We ran LDA on orthorhombic W2PtIr in Amm2 (at the lattice parameters of W2PtAg) and found that its electronic density of states near the Fermi level (within about 0.2 eV) is 0.791 states/eV per atom. We ran SCAN+rVV10 on orthorhombic Ta2Se5 in Cmmm and found that its electronic density of states near the Fermi level (within about 0.2 eV) is 0.556 states/eV per atom. When cubic Ba2P in Fm-3m is calculated with rSCAN, the electronic density of states near the Fermi level (within about 0.2 eV) is 0.630 states/eV per atom and the mean carrier speed at the Fermi energy is 3.944 10⁵ m/s. When Pd5Ag in P4/mmm is calculated with vdW-DF3-opt1, the electronic density of states near the Fermi level (within about 0.2 eV) is 1.717 states/eV per atom. We ran GAM on trigonal Cu2In2Sn in P-3m1 (at the lattice parameters of Rh2In2Sn) and found that its electronic density of states near the Fermi level (within about 0.2 eV) is 0.344 states/eV per atom. We ran HISS+SOC on tetragonal Pt2CuIn in I4/mmm and found that its electronic density of states near the Fermi level (within about 0.2 eV) is 0.216 states/eV per atom and its mean carrier speed at the Fermi energy is 12.00 10⁵ m/s. When Co2HfGa in P4/mmm (+3% biaxial strain in the (001) plane) is calculated with HSE06, the electronic density of states near the Fermi level (within about 0.2 eV) is 0.211 states/eV per atom, the spin polarisation of the electronic states near the Fermi level is 65.01 %, the maximum spin magnetic moment on a single atom is 1.074 Bohr magnetons and the direction-averaged in-plane stress σip (positive for tension) is -5.315 GPa. We ran LDA on cubic Sc6TaVO2 in Fm-3m and found that its electronic density of states near the Fermi level (within about 0.2 eV) is 1.009 states/eV per atom, its spin polarisation of the electronic states near the Fermi level is -34.26 % and its maximum spin magnetic moment on a single atom is 1.713 Bohr magnetons. When Ba2SnBiO6 in Fm-3m is calculated with TPSS, the electronic density of states near the Fermi level (within about 0.2 eV) is 0.112 states/eV per atom. As measured, unstrained Fe3Ga (Fm-3m) has an ordered moment of 2.18 μB (for Fe, 298 K, site D). When D019 Fe3Ga in P63/mmc (uniaxial ε_[0001] = +1.6%, ε⊥ = 0) is calculated with PBEsol, the electronic density of states near the Fermi level (within about 0.2 eV) is 0.726 states/eV per atom, the spin polarisation of the electronic states near the Fermi level is 0.35 %, the maximum spin magnetic moment on a single atom is 2.225 Bohr magnetons, the strain energy is 2.612 meV per atom and the applied uniaxial stress (σ > 0 for tension) is 4.924 GPa. We ran PBEsol on monoclinic Ta2VCo2Ni in C2/m and found that its electronic density of states near the Fermi level (within about 0.2 eV) is 1.077 states/eV per atom, its Hill shear modulus is 126.4 GPa, its Hill-averaged Young's modulus is 325.2 GPa, its Poisson's ratio νH in the Hill approximation is 0.286, its vL (polycrystal) is 5.761 km/s and its vt (polycrystal) is 3.153 km/s. When trigonal ordered Hf0.5Ti1.5Zn in P-3m1 (at the lattice parameters of HfTi3Al2) is calculated with HSE06, the electronic density of states near the Fermi level (within about 0.2 eV) is 0.317 states/eV per atom, the spin polarisation of the electronic states near the Fermi level is -17.66 % and the maximum spin magnetic moment on a single atom is 1.304 Bohr magnetons. When orthorhombic Al2Rh in Pmmm (at the lattice parameters of Al2Cu) is calculated with HSE06 (remark: doubtful: it relaxed to a cell whose proportions differ from the given one's by over 8%), the electronic density of states near the Fermi level (within about 0.2 eV) is 0.245 states/eV per atom. When Hg2Ga2Se3Te in R3m is calculated with optB86b-vdW, the electronic density of states near the Fermi level (within about 0.2 eV) is 0.091 states/eV per atom. We ran r2SCAN-L on Cd8Al in I4/mmm and found that its electronic density of states near the Fermi level (within about 0.2 eV) is 0.336 states/eV per atom. We ran MS-B86bl on NbMn4Mg in F-43m and found that its electronic density of states near the Fermi level (within about 0.2 eV) is 0.800 states/eV per atom, its spin polarisation of the electronic states near the Fermi level is 47.38 % and its maximum spin magnetic moment on a single atom is 0.894 Bohr magnetons. We ran MS2 on Zr2VAl3 in R-3m (+2.4% uniaxial strain along [0001]) and found that its electronic density of states near the Fermi level (within about 0.2 eV) is 0.708 states/eV per atom, its spin polarisation of the electronic states near the Fermi level is 0.43 % and its maximum spin magnetic moment on a single atom is 1.304 Bohr magnetons. When hexagonal Pt3B in P6322 is calculated with r2SCAN, the electronic density of states near the Fermi level (within about 0.2 eV) is 0.340 states/eV per atom. We ran r2SCAN+rVV10 on rhombohedral Na2MoBr6 in R-3 (uniaxial strain ε = -1.5% along [11-20]) and found that its electronic density of states near the Fermi level (within about 0.2 eV) is 0.352 states/eV per atom, its spin polarisation of the electronic states near the Fermi level is 100 %, its maximum spin magnetic moment on a single atom is 1.675 Bohr magnetons, its strain energy is 0.531 meV per atom and its applied uniaxial stress (σ > 0 for tension) is -0.355 GPa. We ran HSE06 on ZrN in P63/mmc and found that its electronic density of states near the Fermi level (within about 0.2 eV) is 0.224 states/eV per atom and its mean carrier speed at the Fermi energy is 7.902 10⁵ m/s. When orthorhombic TaAl in Immm is calculated with r2SCAN, the electronic density of states near the Fermi level (within about 0.2 eV) is 0.585 states/eV per atom, the mean carrier speed at the Fermi energy is 5.234 10⁵ m/s, the ħω_p (directional average) is 5.205 eV and the (ρλ)_avg over directions is 10.85 10⁻¹⁶ Ω m². When hexagonal BaLaZn4 in P6/mmm is calculated with r2SCAN, the electronic density of states near the Fermi level (within about 0.2 eV) is 0.845 states/eV per atom, the ħω_p (directional average) is 3.712 eV, the intraband plasma energy for polarisation parallel to the basal plane is 4.366 eV, the free-carrier plasma energy in the c direction is 1.794 eV, the (ρλ)_avg over directions is 14.73 10⁻¹⁶ Ω m² and the ρ0λ within the basal plane is 11.33 10⁻¹⁶ Ω m². We ran PBEsol on H-phase Ti2AlN (strained +3.38% in shear between [0001] and [11-20]) and found that its electronic density of states near the Fermi level (within about 0.2 eV) is 0.456 states/eV per atom, its strain energy is 6.186 meV per atom and its shearing stress (τ) is 4.554 GPa. We ran WC on tetragonal TaNbWRu in P4mm and found that its electronic density of states near the Fermi level (within about 0.2 eV) is 0.481 states/eV per atom and its mean carrier speed at the Fermi energy is 3.662 10⁵ m/s.